Computed values

Q: What does HSE06+D3(BJ) give for an S vacancy near the interface of amorphous SiO<sub>2</sub> on monolayer MoS<sub>2</sub> (distance 1.5 Å from interface 2 into the MoS<sub>2</sub> monolayer, site bonded to 3 Mo atoms) (remark: one site in one model; the defect moves or rebonds away from this site; includes a wider rearrangement of the stack; not converged with the cell's size; this method missed its lab check)?
A: The U_eff = E(q+1) + E(q−1) − 2E(q) at q = +1 is 0.33 eV.

Task: estimate the r²SCAN result for interstitial O in amorphous In-Ga-Zn oxide (In:Ga:Zn = 3:2:1) (at a site where it rests at charge 0 as a peroxide ion, with O bonded to In at 2.10 Å, In at 2.12 Å, and O bonded to Zn at 2.18 Å, In at 2.21 Å) (remark: a learned potential made the glass; not checked against measurements, and a related check on crystals missed; a single hole may be bound too weakly; one site in one model; a lower form of another sort isn't counted).
Answer: correlation energy U including structural relaxation -0.54 eV

Task: estimate the TASK result for interstitial H near the interface of amorphous SiO2 on amorphous InGaZnO4 (6.0 Å into the amorphous SiO2 from interface 2, bonded to 1 O at charge +1, bonded to 1 Si at charge -1) (remark: one site in one model; its depth differs with its charge; the same calculation in HSE06 missed its lab check).
Answer: U_eff = E(q+1) + E(q−1) − 2E(q) at q = 0 -2.71 eV

Q: What does HISS give for near-interfacial H_i defect in an a-HfO<sub>2</sub>/a-In<sub>3</sub>GaZn<sub>2</sub>O<sub>8</sub> stack (on the a-HfO<sub>2</sub> side, 0.6 Å from interface 1, bonds: 1 O at charge +1, 2 Hf and 1 Zn at charge -1) (remark: one site in one model; the same calculation in HSE06 missed its lab check)?
A: The U_eff = E(q+1) + E(q−1) − 2E(q) at q = 0 is -3.58 eV.